First-principles data

| Formula | Case | Method | Remark | Chlorine–hafnium bond length [angstrom] | r(Cl_ads–Al_surf) [angstrom] | Acceptor···H separation in the H bond accepted from O–H [angstrom] | z coordinate relative to the highest non-hydrogen atom of the slab without adsorbate [angstrom] |
|---|---|---|---|---|---|---|---|
| hydroxyl-covered α-Al₂O₃(1-102) bearing 4.1 bridging and 4.1 terminal OH per nm² | Cl atom (bonded to Hf, and to Al of the surface; accepting an H bond from O; one of 2 alike) of intact adsorbed HfCl4, θ = 0.82 nm⁻² | r²SCAN+rVV10 | a bond of the surface opens | 2.61 | 2.29 | 2.41 | 0.5 |